compound, symmetry, theory, density of states within about 0.4 eV of the Fermi level [states/eV per atom]
CuGe2N3, "Cmc2_1, orthorhombic", revPBE+D3(BJ), 0.049